## monoclinic ordered Zn₀.₃₇₅Cd₀.₆₂₅S in Cm, #8
HSE06 results
remark: doubtful: it includes the strain energy of another functional's geometry
ZnS–CdS mixing energy (P63mc endmembers as reference): 15.96 meV atom⁻¹